PBEsol run on trigonal SnGe14C (P3m1), neutral Ge monovacancy (site 13 of 14), 48-atom cell, from the pure elements finished: formation energy E_f = 0.94 eV
MACE-MPA-0 (machine-learned potential) run on tetragonal YRuSi (P4/nmm), neutral Y antisite on the Ru site, 24-atom cell, from the pure elements finished: formation energy E_f = 2.38 eV
HSE06 run on hexagonal Sc2SeS (P6_3/mmc), neutral S monovacancy, 32-atom cell, from the pure elements (remark: doubtful: it includes the strain energy of another functional's geometry) finished: formation energy E_f = 4.71 eV
r2SCAN run on tetragonal RbO8 (P4/mmm), neutral Li at an interstitial site, 36-atom cell, Rb-rich (remark: doubtful: it includes the strain energy of another functional's geometry) finished: formation energy E_f = -2.06 eV
LDA run on tetragonal La4AsTe7 (P-4m2), neutral native As interstitial, 24-atom cell, from the pure elements (remark: doubtful: it includes the strain energy of another functional's geometry) finished: formation energy E_f = 2.64 eV
HSE06 run on rhombohedral Ba6RhPd2Au (R3), neutral native Pd interstitial, 30-atom cell, from the pure elements (remark: doubtful: it includes the strain energy of another functional's geometry) finished: formation energy E_f = -0.94 eV
HSE06 run on trigonal Ti2Ru3Ga (P-3m1), neutral Ru monovacancy (next to 3 Ga and 5 Ti), 36-atom cell, from the pure elements (remark: doubtful: it includes the strain energy of another functional's geometry) finished: formation energy E_f = 2.96 eV
WC run on trigonal Ca2PdAu3In2 (P3m1), neutral Ca monovacancy (14-fold site), 32-atom cell, from the pure elements (remark: doubtful: it includes the strain energy of another functional's geometry) finished: formation energy E_f = 3.75 eV
r2SCAN run on tetragonal ScPt6Al (P4/mmm), neutral Al antisite on the Sc site, 32-atom cell, from the pure elements finished: formation energy E_f = 1.74 eV
HSE06 run on monoclinic RuCu4Al5 (Cm), neutral Ru antisite on the Al site (next to 5 Al, 5 Cu and 1 Ru), 30-atom cell, from the pure elements (remark: doubtful: it includes the strain energy of another functional's geometry) finished: formation energy E_f = 1.77 eV
BEEF-vdW run on cubic CaPt4Ag (F-43m), neutral Pt monovacancy, 24-atom cell, from the pure elements (remark: doubtful: it includes the strain energy of another functional's geometry) finished: formation energy E_f = 1.45 eV
PET-OMat-S (machine-learned potential) run on tetragonal La6AlBi (P4/mmm), neutral La monovacancy (next to 2 Al, 2 Bi and 8 La), 32-atom cell, from the pure elements finished: formation energy E_f = 0.77 eV
PBEsol run on orthorhombic Ti5TaRu6 (Immm), neutral Ru antisite on the Ti site (site 1 of 3), 24-atom cell, from the pure elements finished: formation energy E_f = 2.57 eV
PBEsol run on Sc4PtAu3 (Pmmm), neutral Au-on-Sc antisite (next to 8 Au), 32-atom cell, from the pure elements finished: formation energy E_f = 0.43 eV
HSE06 run on tetragonal AgGaTe2 (P-4m2), neutral native Ga interstitial, 32-atom cell, from the pure elements (remark: doubtful: it includes the strain energy of another functional's geometry) finished: formation energy E_f = 1.63 eV
MACE-MPA-0 (machine-learned potential) run on rhombohedral Li2MgZnN2 (R3m), neutral Li antisite on the Mg site, 24-atom cell, from the pure elements finished: formation energy E_f = 1.07 eV
LDA run on orthorhombic TiGeO4 (Pmc2_1), neutral Ti monovacancy, 24-atom cell, from the pure elements (remark: doubtful: it includes the strain energy of another functional's geometry) finished: formation energy E_f = 13.70 eV
r²SCAN+rVV10 run on orthorhombic Ni3Ag3Sn2 (Pmm2), neutral Ni antisite on the Sn site (site 2 of 2), 32-atom cell, from the pure elements finished: formation energy E_f = 1.08 eV
OFR2 run on orthorhombic NbWV2S8 (Pmm2), neutral native Nb interstitial, 24-atom cell, from the pure elements (remark: doubtful: it includes the strain energy of another functional's geometry) finished: formation energy E_f = -1.78 eV
HSE06 run on orthorhombic Ca5Zn2Al (Fmmm), neutral Zn antisite on the Al site, 32-atom cell, from the pure elements (remark: doubtful: it includes the strain energy of another functional's geometry) finished: formation energy E_f = 0.23 eV
r2SCAN run on rhombohedral TiAl3 (R-3m), neutral Al monovacancy (next to 9 Al and 3 Ti), 36-atom cell, Ti-rich finished: formation energy E_f = 1.77 eV
r2SCAN run on monoclinic Al2TaNbO8 (Cm), neutral O monovacancy (site 7 of 8), 36-atom cell, from the pure elements finished: formation energy E_f = 7.00 eV
PBEsol run on monoclinic IrPtGe2 (P2_1/m), neutral Ge monovacancy (6-fold site), 32-atom cell, from the pure elements finished: formation energy E_f = 3.07 eV
HSE06 run on FrRb3Se2 (P-4m2), neutral Fr vacancy, 24-atom cell, from the pure elements (remark: doubtful: it includes the strain energy of another functional's geometry) finished: formation energy E_f = 2.68 eV
HSE06 run on Sr2Ca3Zn2 (P-1), neutral Sr-on-Ca antisite (3-fold site), 35-atom cell, from the pure elements (remark: doubtful: it includes the strain energy of another functional's geometry) finished: formation energy E_f = 0.15 eV
PBEsol run on tetragonal MgSc2Hf (P4/mmm), neutral Mg antisite on the Sc site, 48-atom cell, from the pure elements finished: formation energy E_f = 0.09 eV
r2SCAN run on CaPt3P (C2/m), neutral Pt vacancy (12-fold site), 30-atom cell, from the pure elements finished: formation energy E_f = 1.31 eV
r2SCAN run on cubic Ta7Ir (Pm-3), neutral Ir monovacancy, 32-atom cell, Ta-rich finished: formation energy E_f = 4.11 eV
MACE-MPA-0 (machine-learned potential) run on Mn2Pt9Sn (P4/mmm), neutral Pt vacancy (site 4 of 4), 24-atom cell, from the pure elements finished: formation energy E_f = 1.02 eV
vdW-DF-cx run on tetragonal Ti2WAl (P4/mmm), neutral Al antisite on the W site, 32-atom cell, from the pure elements (remark: doubtful: it includes the strain energy of another functional's geometry) finished: formation energy E_f = -0.55 eV
PBEsol run on Fe3Ni20B6 (Fm-3m), neutral B vacancy, 29-atom cell, from the pure elements finished: formation energy E_f = 1.89 eV
r²SCAN+D3(BJ)+SOC run on rhombohedral W7Mo (R-3m), neutral Mo monovacancy, 32-atom cell, Mo-rich (remark: doubtful: it includes the strain energy of another functional's geometry) finished: formation energy E_f = 3.72 eV